Calculated properties

compound; space group; case; theory; remark; result
SiC; P6_3mc, #186; diffusion of C-site N via C vacancies, 4H, +2 charge state, unpaired electrons: 1; DFT (r2SCAN); -; "(0 0 1) in-plane migration barrier 4.36 eV; peak energy of the highest guest-atom jump 4.11 eV; activation barrier for 3D migration (upper bound) 4.85 eV"
Ca2La2Pd15; R-3m, #166; Pd vacancy hopping, path: the easiest; r2SCAN on a learned potential's paths; -; migration energy barrier 1.22 eV
GaP; -; interstitial Pt (Pt(i)) diffusion, neutral; RPA+ on r2SCAN's orbitals; -; migration energy Em for 3D transport 0.74 eV
HfO2; -; interstitial B (B(i)) diffusion, polar orthorhombic, -1 charge state; hybrid DFT (HSE06); this method missed its lab check; Em along [1 0 0] 1.35 eV
GeO2; -; interstitial W (W(i)) diffusion, α-quartz, +2 charge state; DFT (r2SCAN); "r2SCAN's barrier changed by +0.51 eV from the smaller supercell to the larger, so it may not be converged in the cell's size; In r2SCAN a form with the displaced host atom further from the guest, or the host further rearranged, lies up to 0.1 eV below the lowest compact form; this method missed its lab check"; Em along [0 0 1] 1.77 eV
MgO; -; Ag migration by the interstitial mechanism, rock-salt, charge +1; RPA+ on r2SCAN's orbitals; this method missed its lab check; migration energy Em for 3D transport 0.12 eV
TiO2; -; O vacancy hopping, rutile, +2 charge state; DFT (r2SCAN); not checked against measurements; barrier height for a single migration step of 2.78 Å (second-shortest distance) 1.20 eV
LiTaO3; -; Li vacancy hopping, rhombohedral, -1 charge state; RPA+ on r2SCAN's orbitals; not checked against measurements; activation energy for one nearest-neighbor hop (3.75 Å) 1.37 eV
ZnS; -; Mo migration by the interstitial mechanism, zinc-blende, charge 0; RPA+ on r2SCAN's orbitals; "At the highest saddle the closed shell isn't the lowest electronic state; If the spin changes on the way, to 4 unpaired electrons, the barrier in r2SCAN could be as low as 0.73 eV; If the spin changes on the way, to 4 unpaired electrons, the barrier in HSE06 could be as low as 0.77 eV; If the spin changes on the way, to 2 unpaired electrons, the barrier in r2SCAN in the smaller cell could be as low as 1.20 eV; r2SCAN's gap at that k-point is only 0.35 eV in one structure, and the RPA is unsure at small gaps; this method missed its lab check"; migration energy Em for 3D transport 1.93 eV
Nb; Im-3m; In migration by the vacancy mechanism, bcc, on Nb's site, paired with a vacancy of Nb; DFT (r2SCAN); -; "migration barrier for 3D percolation 0.66 eV; peak energy of the highest guest-atom jump 0.56 eV; diffusion activation energy Q 3.14 eV; vacancy formation energy 2.82 eV; Eb (solute–vacancy, positive = attractive) 0.35 eV"
AlN; -; diffusion of Al-site Zr via Al vacancies, -2 charge state; DFT (r2SCAN); -; "migration barrier for 3D percolation 3.00 eV; peak energy of the highest guest-atom jump 0.88 eV"
GaN; -; diffusion of N-site F via N vacancies, +3 charge state; DFT (r2SCAN); "The guest and the vacancy have formal charges of one sign, so they may repel, and be kept together only by the definition; this method missed its lab check"; activation energy for migration in the (0 0 1) plane 3.35 eV